First-principles data

crystal	symmetry	method	result	experimental value
BeO	P42/mnm	r²SCAN+rVV10	mass density 2.93 g cm⁻³; ΔE vs. competing phases 19 meV per atom; atomisation energy per atom 6.37 eV/atom	density = 2.69 g/cm³ (beta, tetragonal); BeO (P63mc): cohesive energy = 281 kcal/mol (experimental atomization energy per formula unit)
BaScPt2	P21/m	DFT (r2SCAN)	mass density 10.04 g cm⁻³; ΔE vs. competing phases 80 meV per atom; atomisation energy per atom 5.38 eV/atom; DOS at EF 0.51 per eV per atom	-